DFT results

r²SCAN run on AuSrAs (110) (space group I4₁md, tetragonal), 12.4 Å thick finished: surface energy per unit area = 0.60 J/m²
HSE06 run on YPt2Cu (space group I4/mmm), (100) surface, 8.2 Å film (remark: doubtful: it includes the strain energy of another functional's geometry) finished: surface energy per unit area = 1.55 J/m²
PBEsol run on Al₂GaInN₄ (010) (space group C2/m, monoclinic), 4.5 Å thick finished: surface energy per unit area = 2.50 J/m²
r²SCAN run on SnFe₃ (111) (space group Pm3̄m, cubic), 4.3 Å thick finished: surface energy per unit area = 1.27 J/m²
SG4 run on MgCaS₂ (001) (space group Cmcm, orthorhombic), 16.4 Å thick finished: surface energy per unit area = 0.33 J/m²
vdW-DF2 run on MnNi5 (space group Cmmm), (100) surface, 7.0 Å film (remark: doubtful: it includes the strain energy of another functional's geometry) finished: surface energy per unit area = 1.73 J/m²
LDA run on CuNi₂Zr (100) (space group I4/mmm, tetragonal), 7.6 Å thick (remark: doubtful: it includes the strain energy of another functional's geometry) finished: surface energy per unit area = 2.35 J/m²
PET-OMat-S (machine-learned potential) run on Ti₃Zr₂Ge₄ (010) (space group P2₁/c, monoclinic), 13.8 Å thick finished: surface energy per unit area = 1.93 J/m²
r²SCAN+rVV10 run on CuPdSr₂As₂ (112̄0) (space group P6̄m2, hexagonal), 8.4 Å thick finished: surface energy per unit area = 1.17 J/m²
HSE06 run on Fe3PtPd2 (space group Pmmm), (110) surface, 4.3 Å film (remark: doubtful: it includes the strain energy of another functional's geometry) finished: surface energy per unit area = 1.58 J/m²
HSE06 run on Co₅Nb (100) (space group Cmmm, orthorhombic), 7.1 Å thick (remark: doubtful: it includes the strain energy of another functional's geometry) finished: surface energy per unit area = 1.68 J/m²
r²SCAN run on AgRh₂Zr₂ (100) (space group P4/mbm, tetragonal), 3.7 Å thick finished: surface energy per unit area = 1.91 J/m²
PBEsol run on TiErSi (001) (space group P4/nmm, tetragonal), 7.5 Å thick finished: surface energy per unit area = 0.72 J/m²
HSE06 run on AuInSn (space group F-43m), (110) surface, 9.3 Å film (remark: doubtful: it includes the strain energy of another functional's geometry) finished: surface energy per unit area = 0.52 J/m²
r²SCAN run on low-cristobalite beryllium fluoride (001), 8.3 Å thick finished: surface energy per unit area = 0.84 J/m²
rev-vdW-DF2 run on Ir₅VNb₄ (110) (space group P4/mmm, tetragonal), 4.0 Å thick (remark: doubtful: it includes the strain energy of another functional's geometry) finished: surface energy per unit area = 2.99 J/m²
r²SCAN run on PtSr₂H₆ (110) (space group Cmce, orthorhombic), 10.3 Å thick finished: surface energy per unit area = 0.65 J/m²
PBEsol run on Fe₂V₃ (110) (space group P4/mmm, tetragonal), 4.1 Å thick finished: surface energy per unit area = 2.75 J/m²
PBEsol run on AuYSi (112̄0) (space group P6₃mc, hexagonal), 6.4 Å thick finished: surface energy per unit area = 1.56 J/m²
mBEEF run on FeTlS₂ (100) (space group C2/m, monoclinic), 15.1 Å thick (remark: not the ground state; doubtful: it includes the strain energy of another functional's geometry) finished: surface energy per unit area = 0.15 J/m²
PBEsol+D3(BJ) run on ULiN₂ (001) (space group I4₁/amd, tetragonal), 11.0 Å thick (remark: doubtful: it includes the strain energy of another functional's geometry) finished: surface energy per unit area = 1.37 J/m²
r²SCAN run on VBaAsO₆ (112̄0) (space group P312, trigonal), 10.0 Å thick (remark: doubtful: the cell isn't fully relaxed) finished: surface energy per unit area = 0.28 J/m²
PBEsol run on CuCo₂Zr₂ (100) (space group P4/mbm, tetragonal), 13.2 Å thick finished: surface energy per unit area = 2.20 J/m²
r²SCAN run on PdCo₆ (112̄0) (space group R3̄m, rhombohedral), 3.8 Å thick finished: surface energy per unit area = 2.32 J/m²